Computed values

With RPBE on r²SCAN geometries, we obtain for Co on Nb's site at the top of the slip by 1/2[1-11] on (110) in Nb (niobium) (Im-3m) (remark: not checked against measurements; this method finds another magnetic state) a segregation energy at the site closest to the fault plane (negative = bound) of 0.035 eV and a minimum segregation energy among sites near the fault, negative if attractive of 0.026 eV.